## Fe6AlSnC2 in Fm-3m, #225
hybrid DFT (HSE06) results
remark: doubtful: it includes the strain energy of another functional's geometry
formation energy from the elements: 0.22 eV atom⁻¹

## Pt5Cu3 in Cmmm
HSE12s results
average DOS within approximately ±0.2 eV of the Fermi level: 0.575 states/eV per atom
polycrystalline shear modulus in the Voigt-Reuss-Hill approximation: 60.59 GPa
VRH Young's modulus: 165.7 GPa
Poisson's ratio (Hill): 0.367
v_L (polycrystal): 4.091 km/s
polycrystalline transverse sound velocity: 1.875 km/s